Zn occupying Al sites at a symmetric tilt boundary in CsCl-type RuAl (Σ = 5, boundary plane (310), tilt axis [001]), number of solute atoms per unit GB area = 1.18 nm⁻² / GGA-PBEsol (remark: not checked against measurements) / segregation energy at the most favorable site relative to the corresponding bulk RuAl site, negative if segregating -0.67 eV